Calculated properties

DFT (PBEsol) predicts that a Sb_Sn center (site 2 of 3) in MgLa₂Sn₈ (Cmmm, No. 65) (1 in 24) has a substitution energy of -0.06 eV.

HSE06 hybrid DFT predicts that a Se_Zn center in orthorhombic perovskite ZnGeO₃ (1 in 8) has a substitution energy of 5.16 eV.

DFT (PBEsol) predicts that a Pb_Sn center (next to 2 Ge and 2 Sn) in SnGe₃ (P1̄, No. 2) (1 in 8) has a substitution energy of 0.51 eV.

r2SCAN meta-GGA gives a Pb_Cu center in KCuS (Pnma, No. 62) (1 in 8) a substitution energy of 1.02 eV.

r2SCAN+SOC gives a Sb_P center (next to 2 Hf and 4 Zr) in HfZr₃P₄ (Pm3̄m, No. 221) (1 in 16) a substitution energy of 2.14 eV.

PET-OMat-S (machine-learned potential) gives a Br_Se center (site 1 of 2) in La₅AlSe₈ (I4̄, No. 82) (1 in 16) a substitution energy of 0.26 eV.

r2SCAN meta-GGA predicts that Hg substituting for In (site 1 of 2) in Pd12In3Sn (P4/mmm) (1 in 6) has a substitution energy of 1.34 eV.

DFT-LDA predicts that P substituting for S in CuAu-ordered CuInS2 (P-4m2) (1 in 16) (remark: doubtful: it includes the strain energy of another functional's geometry) has a substitution energy of 1.37 eV.